First-principles data

An oxygen vacancy defect neighboring a substitutional fluorine impurity at the oxygen site in monoclinic HfO₂ (at O sites with 4 Hf neighbors (average 2.20 Å) and 3 Hf neighbors (average 2.08 Å), spin moment 1 μB in the +2 charge state and 0 μB in the +1 charge state, with the +2 charge state in a metastable structure) was studied in DD-r2SCAN (remark: the pair isn't bound at some charges; such barriers missed their lab check, and real ones can be far lower), where its classical capture barrier from the configuration-coordinate curves (electron capture at charge +2) equals 0.71 eV and its Marcus capture barrier (electron capture at charge +2) equals 0.65 eV.
Within r2SCAN meta-GGA, an oxygen vacancy defect in m-ZrO₂ (O site, CN = 3 (Zr), d_avg = 2.09 Å, M = 0 μB (q = +2), 1 μB (q = +1)) (remark: the host also self-traps holes; such barriers missed their lab check, and real ones can be far lower) is found to have a classical capture barrier from the configuration-coordinate curves (hole capture at charge +1) of 0.85 eV and a Marcus capture barrier (hole capture at charge +1) of 0.79 eV.
Within r2SCAN meta-GGA, interstitial cobalt in 4H-SiC (net spin moment: 1 μB for charge 0, 0 μB for charge -1) (remark: one charge is never the lowest (negative U); such barriers missed their lab check, and real ones can be far lower) is found to have a classical capture barrier from the configuration-coordinate curves (electron capture at charge 0) of 0.78 eV, a Marcus capture barrier (electron capture at charge 0) of 0.65 eV and a Marcus capture barrier (hole capture at charge -1) of 0.89 eV.
Within HSE06 hybrid DFT, interstitial Ru in alpha-Al2O3 in R-3c (net spin 1 μB at charge +3 and 0 μB at charge +2, in a metastable form at charge +2) (remark: from an extrapolated curve; such barriers missed their lab check, and real ones can be far lower) is found to have a classical capture barrier from the configuration-coordinate curves (hole capture at charge +2) of 0.39 eV.